We ran GGA-PBEsol on a neutral missing sulfur atom (site 1 of 2) in CaLa5S8 (space group I-4, no. 82) (28-site supercell) and found that its DOS near EF (about ±0.4 eV) is 0.526 states/eV per atom.
We ran GGA-PBEsol on a gallium-on-platinum substitution (next to 6 Co, 4 Pd and 2 Pt) in Co5PdPt2 (space group Pmm2, no. 25) (1 in every 8 substituted) and found that its DOS near EF (about ±0.4 eV) is 1.101 states/eV per atom, its near-EF spin polarization is -55.79 %, its net spin magnetisation per cell is 37.67 μB and its highest spin magnetic moment among all atomic sites is 1.791 μB.
When a neutral aluminum self-interstitial in AlSe8V4 (space group F-43m, no. 216) (26-site supercell) is calculated with HSE06, the DOS near EF (about ±0.4 eV) is 0.026 states/eV per atom, the near-EF spin polarization is 97.58 %, the net spin magnetisation per cell is 17 μB and the highest spin magnetic moment among all atomic sites is 2.508 μB.
When a copper-on-hafnium substitution in Hf2Si (space group I4/mcm, no. 140) (25% Cu-doped) is calculated with LDA, the DOS near EF (about ±0.4 eV) is 0.637 states/eV per atom.
When Al2CrRu3 (space group Cmmm, no. 65) is calculated with r²SCAN, the DOS near EF (about ±0.4 eV) is 0.631 states/eV per atom, the near-EF spin polarization is 45.83 % and the highest spin magnetic moment among all atomic sites is 1.723 μB.
When a neutral titanium antisite on the palladium site (next to 10 Pd and 2 Ti) in Pd7Ti (space group Fm-3m, no. 225) (32-site supercell) is calculated with GGA-PBEsol, the DOS near EF (about ±0.4 eV) is 0.885 states/eV per atom.
When a neutral gallium antisite on the rhodium site (6-fold site) in GaRh5S8 (space group F222, no. 22) (28-site supercell) is calculated with r²SCAN, the DOS near EF (about ±0.4 eV) is 0.405 states/eV per atom.
We ran rVV10 on a neutral missing sulfur atom (site 5 of 7) in S7Ta2TeW2 (space group P3m1, no. 156) (36-site supercell) and found that its DOS near EF (about ±0.4 eV) is 0.342 states/eV per atom.
When Au4Ag4Sn (space group I4/mmm) is calculated with HSE06, the DOS near EF (about ±0.4 eV) is 0.236 states/eV per atom.
We ran HSE06 on NSr3Zn (space group Pm-3m, no. 221) and found that its DOS near EF (about ±0.4 eV) is 0.568 states/eV per atom.
When a neutral C interstitial in Cu7Zn (space group Fm-3m) (32-atom cell) is calculated with HSE03, the DOS near EF (about ±0.4 eV) is 0.228 states/eV per atom.
When a niobium-on-scandium substitution in Pt2ScY (space group Fm-3m, no. 225) (1 in every 8 substituted) is calculated with SCAN+rVV10, the DOS near EF (about ±0.4 eV) is 0.550 states/eV per atom.
We ran r²SCAN on a neutral missing phosphorus atom in BaFeP (space group P4/nmm, no. 129) (24-site supercell) (remark: doubtful: the cell isn't fully relaxed) and found that its DOS near EF (about ±0.4 eV) is 0.685 states/eV per atom, its near-EF spin polarization is 3.92 %, its net spin magnetisation per cell is 4.884 μB and its highest spin magnetic moment among all atomic sites is 2.603 μB.
We ran TASK on ScCo2In (space group P4/mmm) and found that its DOS near EF (about ±0.4 eV) is 0.416 states/eV per atom.
When Pb substituting for Ge in SnCoGe (space group F-43m) (1 in 8) is calculated with GGA-PBEsol, the DOS near EF (about ±0.4 eV) is 0.600 states/eV per atom.
When a zinc-on-germanium substitution in L12 Fe3Ge (25% Zn-doped) is calculated with HSE06, the DOS near EF (about ±0.4 eV) is 0.389 states/eV per atom, the near-EF spin polarization is -32.67 %, the net spin magnetisation per cell is 32.54 μB and the highest spin magnetic moment among all atomic sites is 2.912 μB.
When a neutral missing arsenic atom in As2PPd8 (space group P-1, no. 2) (33-site supercell) is calculated with BEEF-vdW, the DOS near EF (about ±0.4 eV) is 0.429 states/eV per atom.
We ran optB88-vdW on a vanadium-on-iridium substitution in CsCl-type AlIr (1 in every 16 substituted) and found that its DOS near EF (about ±0.4 eV) is 0.268 states/eV per atom, its near-EF spin polarization is -15.61 %, its net spin magnetisation per cell is 2.984 μB and its highest spin magnetic moment among all atomic sites is 2.123 μB.
When Co8Ge5Si3 (space group R3) is calculated with MGGAC, the DOS near EF (about ±0.4 eV) is 0.522 states/eV per atom.
When Nb3VGa2C2 (space group P3m1) is calculated with r²SCAN+SOC, the DOS near EF (about ±0.4 eV) is 0.442 states/eV per atom.
We ran GGA-PBEsol on a neutral missing tantalum atom (14-fold site) in Nb3Ta4W (space group P4/mmm, no. 123) (32-site supercell) and found that its DOS near EF (about ±0.4 eV) is 1.234 states/eV per atom.
When a chlorine-on-sulfur substitution (4-fold site) in BaCo2S3 (space group Cmcm, no. 63) (1 in every 12 substituted) is calculated with r²SCAN (remark: doubtful), the DOS near EF (about ±0.4 eV) is 0.390 states/eV per atom, the near-EF spin polarization is 15.91 % and the net spin magnetisation per cell is 13.04 μB.
We ran GGA-PBEsol on a neutral N interstitial in Ta2Al (space group I41/amd) (24-atom cell) and found that its DOS near EF (about ±0.4 eV) is 0.526 states/eV per atom.
When a silver-on-nickel substitution in LaNiO2 (space group P4/mmm, no. 123) (1 in every 8 substituted) is calculated with BEEF-vdW, the DOS near EF (about ±0.4 eV) is 0.288 states/eV per atom, the near-EF spin polarization is 0.97 %, the net spin magnetisation per cell is 2.207 μB and the highest spin magnetic moment among all atomic sites is 0.683 μB.
We ran MS-PBEl on a gallium-on-arsenic substitution in AsNi2 (space group Fm-3m, no. 225) (25% Ga-doped) and found that its DOS near EF (about ±0.4 eV) is 0.711 states/eV per atom.
We ran HSEsol on Y2GaGe2 (space group C2/m) and found that its DOS near EF (about ±0.4 eV) is 0.378 states/eV per atom.
We ran r²SCAN+D3(BJ) on a neutral Se-on-Pt antisite (site 1 of 3) in Pt5Se8Te2 (space group P-3m1) (45-atom cell) and found that its DOS near EF (about ±0.4 eV) is 0.266 states/eV per atom.
We ran HISS on an indium-on-gallium substitution in AuGaLa6 (space group C2/m, no. 12) (1 in every 4 substituted) (remark: doubtful: the cells may differ in a second way, such as a distortion that only some of them made, so their differences needn't come from the stated change) and found that its DOS near EF (about ±0.4 eV) is 1.015 states/eV per atom.
We ran GGA-PBEsol on a lead-on-gallium substitution in CCr2Ga MAX phase (space group P6_3/mmc, no. 194) (25% Pb-doped) and found that its DOS near EF (about ±0.4 eV) is 0.965 states/eV per atom and its near-EF spin polarization is -0.40 %.
When CoIr7Rh8Ti8 (space group P2, no. 3) is calculated with HSE06, the DOS near EF (about ±0.4 eV) is 0.443 states/eV per atom.
We ran SG4 on a neutral H interstitial in Pt8Cu (space group I4/mmm) (27-atom cell) and found that its DOS near EF (about ±0.4 eV) is 1.240 states/eV per atom.
When a neutral scandium antisite on the aluminum site in L12 Al3Sc (space group Pm-3m, no. 221) (32-site supercell) is calculated with rev-vdW-DF2, the DOS near EF (about ±0.4 eV) is 0.381 states/eV per atom.